DFT results

formula & system & theory & lowest principal value of the force dipole tensor at defect charge q = 0 (positive when it dilates the crystal) [eV] & second-largest principal component of the elastic dipole tensor for charge state 0 (positive if the defect expands the lattice) [eV] & maximum eigenvalue of the elastic dipole tensor Pij for q = 0 (positive = expansive) [eV] \\
\hline
elemental silicon (Si) & aluminum–bismuth defect pair (Al_{Si}–Bi_{Si}), ground-state configuration in each charge state & DFT-r2SCAN & 11.2 & 12.4 & 12.4 \\